First-principles data

Within r²SCAN+SOC, a freestanding sheet of Zr<sub>2</sub>SeTe<sub>3</sub> (#164) (1 layer) is found to have a DOS near E<sub>F</sub> (about ±0.2 eV) of 0.152 states/eV per atom.